Calculated properties

We ran RPBE//rev-vdW-DF2 on cyclo[C(C(C)(CH3))CCC(CH)CHCH](ads) → cyclo[C(C(C)(CH3))CCC(C)CHCH](ads) + H(ads) on Ru(0001) (remark: not checked against measurements) and found that its reaction energy at infinite separation of the adsorbed species is -0.04 eV. We ran RPBE//rev-vdW-DF2 on B–N bond scission of BN* to B* + N* over the Al/Sc termination of Al3Sc(111) (remark: not checked against measurements; the surface itself rearranges; an adsorbed atom has sunk below the surface) and found that its reaction energy at infinite separation of the adsorbed species is 0.48 eV. When WCl6_ads + SiH3_ads → WCl5_ads + SiH3Cl_ads over W(110) is calculated with RPBE//rev-vdW-DF2 (remark: this method puts whole depositions too far uphill), the reaction energy at infinite separation of the adsorbed species is -2.66 eV. When the reaction Ni(Me-amd)* → Ni(CH3NC(CH3)NCH2)* + H* on Ni/Si-terminated NiSi(111) (Me-amd: N,N'-dimethylacetamidinate) is calculated with optB88-vdW//rev-vdW-DF2 (remark: this method puts whole depositions too far uphill), the reaction energy at infinite separation of the adsorbed species is -0.41 eV. When the surface reaction CH3CC_ads → CH3C_ads + C_ads over Ir(111) is calculated with r2SCAN+rVV10//rev-vdW-DF2 (remark: not checked against measurements), the reaction energy at infinite separation of the adsorbed species is -0.83 eV. We ran ωB97M-V//r2SCAN+rVV10 on the reaction Ge2H6 → GeH2(GeH3)* + H* on Si0.5Ge0.5(100)-(2×1):Cl (1 Cl per dimer atom) (1.22 nm² periodic slab model) (remark: not checked against measurements; one random arrangement of the alloy) and found that its ΔE, separated reactants → adsorbed products is 0.07 eV. When the reaction O-H* + RuCp2 → O-Ru(C5H5)* + CpH (RuCp2 = bis(cyclopentadienyl)ruthenium) on hydroxylated monoclinic ZrO2(-111), with 4.5 bridging OH per nm² (1.33 nm² cell) is calculated with rev-vdW-DF2//r2SCAN+rVV10 (remark: not checked against measurements), the ΔE, separated reactants → adsorbed products is 0.54 eV, the energy of the separated products relative to the separated reactants is 2.01 eV, the overall energy change from isolated reactants to isolated products (with annealing of the surface) is 0.92 eV and the by-product desorption energy is 1.48 eV. We ran RPBE//r2SCAN+rVV10 on the etch step (*O)3Si(CH3) + H2O(g) → (*O)2Si(CH3)(OH) + *OH (H2O breaking the Si-O back bond) on amorphous SiO2 slab with 4.1 Si-bound CH3 groups per nm² of surface (scission of the 1.66 Å bond at the Si with starting bonds Si-O 1.61, 1.64, 1.66 Å and Si-C 1.84 Å, in-plane cell area 1.45 nm²) (remark: not checked against measurements; may include the release of crowding strain; one patch of a glass that a learned potential made; one site of one small amorphous model) and found that its ΔE (separated reactants → product) is -1.06 eV. When the etch step HBr(g) → Br (on 1 Al) + H (on 1 O) (HBr splitting its H-Br bond, starting over Al and O) on pristine α-Al2O3(0001) (in-plane supercell area: 1.37 nm2) is calculated with rev-vdW-DF2//r2SCAN+rVV10 (remark: not checked against measurements), the ΔE_rxn (separated reactants → product) is -1.90 eV and the E(lowest product found) − E(separated reactants) for the same dissociation (product bonding may differ from the equation) is -2.06 eV. We ran RPBE//rev-vdW-DF2 on the formation of Al(CH3CH(CH2)CH3)2* and (Cp)* from Al(CH3CH(CH2)CH3)2(Cp)* on NiAl(110) terminated by both Al and Ni atoms (remark: this method puts whole depositions too far uphill) and found that its reaction energy at infinite separation of the adsorbed species is -0.56 eV. We ran optB88-vdW//rev-vdW-DF2 on the reaction Ti(C6H6)* → Ti* + C6H6* on Si-terminated C54-TiSi2(111) (remark: this method puts whole depositions too far uphill) and found that its reaction energy at infinite separation of the adsorbed species is 1.38 eV. When bond scission in CH2CH* to give CH2* and CH* on a β-Mo2N(001) slab terminated by Mo and N atoms is calculated with r2SCAN+rVV10//rev-vdW-DF2 (remark: not checked against measurements), the reaction energy at infinite separation of the adsorbed species is -0.55 eV. When the reaction Rh(EtCp)(CO)2* + O* → Rh(CO)2* + cyclo[C(CH2CH3)(O)CHCHCHCH]* on Rh(111) is calculated with rev-vdW-DF2 (remark: this method puts whole depositions too far uphill), the reaction energy at infinite separation of the adsorbed species is 0.28 eV. When Al(CH3CH(CH2)CH3)3F* → Al(CH3CH(CH2)CH3)3* + F* on the Al-terminated γ-TiAl(110) surface is calculated with RPBE//rev-vdW-DF2 (remark: this method puts whole depositions too far uphill), the reaction energy at infinite separation of the adsorbed species is 0.81 eV. When the reaction N-H* + AlMe3 → N-AlMe2* + CH4 (first ligand exchange) on AlN (10-10) surface, NH2:Al = 1:1 and H:N = 1:1 in the top layer, NH2 on Al and H on N (0.93 nm² simulation cell) is calculated with RPBE//r2SCAN+rVV10 (remark: not checked against measurements; other bonds change too), the overall reaction energy, from separated reactants to separated products is -0.65 eV and the reaction energy to the adsorbed product state, referenced to the separated reactants, before desorption is -0.27 eV. We ran optB88-vdW//r2SCAN+rVV10 on the reaction MoO2Cl2 → MoO2Cl* + Cl* on hydroxylated monoclinic HfO2(-111), with 2.3 terminal OH and 2.3 bridging OH per nm² (1.31 nm² cell) (remark: not checked against measurements; other bonds change too) and found that its ΔE, separated reactants → adsorbed products is -2.01 eV.